First-principles data

crystal & space group & functional & net spin moment [μB per atom] \\
\hline
Zr₂MoCo & No. 123 & r2SCAN & 0.00 \\